First-principles data

| compound | space group | functional | density [g/cm³] | mean distance to the nearest neighbour [Å] | lattice constant a [Å] | lattice constant b [Å] | lattice constant c [Å] | β of the conventional cell [°] |
|---|---|---|---|---|---|---|---|---|
| ordered Mg0.5Cd0.25Hg0.25Te | Pm | HSE | 5.156 | 2.817 | 7.963 | 4.645 | 8.030 | 109.0 |